With DFT-r2SCAN, we obtain for AgZnF5 (P-1, triclinic) a heat of formation of -1.7 eV atom⁻¹.
With DFT-r2SCAN, we obtain for Ta3RuRh2 (P4/mmm, tetragonal) a heat of formation of -0.4 eV atom⁻¹.
Calculations on Ba2SrSbO6 (R-3, rhombohedral) with DFT-r2SCAN yield a heat of formation of -2.5 eV atom⁻¹.
With r²SCAN+U, we obtain for Mg6CrVO8 (P4/mmm, tetragonal) a heat of formation of -2.7 eV atom⁻¹.
Calculations on Au12In5Si2 (C2/m, monoclinic) with DFT-r2SCAN yield a heat of formation of -0.1 eV atom⁻¹.
With DFT-r2SCAN, we obtain for Rh3CuB2 (Ibam, orthorhombic) a heat of formation of -0.3 eV atom⁻¹.
Calculations on Tl2AuCl4 (P4/mmm) with r²SCAN+rVV10 yield a heat of formation of -0.9 eV atom⁻¹.
With DFT-r2SCAN, we obtain for EuC2O2N2 (R3c, rhombohedral) a heat of formation of -1.3 eV atom⁻¹.
With DFT-r2SCAN, we obtain for TaNb2O7F (Cmmm, orthorhombic) a heat of formation of -3.0 eV atom⁻¹.
With r²SCAN+rVV10, we obtain for Ca2Y3Te6 (C2/m, monoclinic) a heat of formation of -1.8 eV atom⁻¹.
With DFT-r2SCAN, we obtain for Rb3CaZn2F9 (P-3m1, trigonal) a heat of formation of -3.1 eV atom⁻¹.
Calculations on La8Ru2In (C2/m, monoclinic) with DFT-r2SCAN yield a heat of formation of -0.2 eV atom⁻¹.
Calculations on KBaPb4 (F-43m, cubic) with DFT-r2SCAN yield a heat of formation of -0.4 eV atom⁻¹.
Calculations on Mn2Pd5Ge (Pbam, orthorhombic) with DFT-r2SCAN yield a heat of formation of -0.5 eV atom⁻¹.
Calculations on HfCrMn (Imma, orthorhombic) with DFT-r2SCAN yield a heat of formation of -0.1 eV atom⁻¹.
Calculations on LaCuAs2 (Fmm2) with DFT-r2SCAN yield a heat of formation of -1.0 eV atom⁻¹.
Calculations on Li4Y3PaTe8 (R-3m, rhombohedral) with r²SCAN+rVV10 yield a heat of formation of -1.4 eV atom⁻¹.
With DFT-r2SCAN, we obtain for TaNi9Sn2 (P4/mmm) a heat of formation of -0.2 eV atom⁻¹.
With DFT-r2SCAN, we obtain for Rh5Ir (C2/m, monoclinic) a heat of formation of 0.0 eV atom⁻¹.
With DFT-r2SCAN, we obtain for Na3PaS4 (P2/c) a heat of formation of -1.7 eV atom⁻¹.
Calculations on Y2RhCuGa4 (Amm2, orthorhombic) with DFT-r2SCAN yield a heat of formation of -0.7 eV atom⁻¹.
With DFT-r2SCAN, we obtain for GdMo2SbO9 (C2/c, monoclinic) a heat of formation of -2.4 eV atom⁻¹.
Calculations on HfTiCu (I4mm, tetragonal) with DFT-r2SCAN yield a heat of formation of -0.1 eV atom⁻¹.
With DFT-r2SCAN, we obtain for Ca2Cu4In3 (Cmce, orthorhombic) a heat of formation of -0.2 eV atom⁻¹.